DFT results

Te(Cu)^0 in chalcopyrite CuGaTe2 (I-42d) (32-atom simulation cell, with respect to the elemental phases) was studied in PBE, where its ΔEf equals 2.26 eV.
Vac(Zr)^0 in anatase-type ZrO2 (30-atom supercell, O-rich conditions) was studied in PBE, where its ΔEf equals 6.98 eV.
Within PET-OMat-S (machine-learned potential), C(Ge)^0 in rhombohedral Si2CGe (R3m) (+0.5% biaxial epitaxial strain on (0001) (ordered-phase indexing), 28-atom simulation cell, elemental phases as reference) is found to have a ΔEf of -0.86 eV.
Vac(Se)^0 in orthorhombic PdSe2 (Pbca) (24-atom supercell, Se-rich conditions) was studied in r2SCAN+rVV10, where its ΔEf equals 1.20 eV.
A neutral H interstitial in IrCuAl4 (R-3m) (24-atom cell, from the pure elements) was studied in r2SCAN+SOC (remark: doubtful: it includes the strain energy of another functional's geometry), where its ΔEf equals 0.40 eV.
Within PBE, Te(Pt)^0 in rhombohedral PtTe (R-3m) (28-atom supercell, Pt-rich conditions) (remark: doubtful: it includes the strain energy of another functional's geometry) is found to have a ΔEf of 1.82 eV.
Within r2SCAN, Ga(P)^0 in monoclinic Ga5P2As3 (Cm) (30-atom simulation cell, with respect to the elemental phases) (remark: doubtful) is found to have a ΔEf of 2.46 eV.
Within LDA, Vac(N)^0 (next to 3 Ta and 3 W) in hexagonal TaW2N3 (P-6m2) (24-atom simulation cell, with respect to the elemental phases) (remark: doubtful: it includes the strain energy of another functional's geometry) is found to have a ΔEf of 3.04 eV.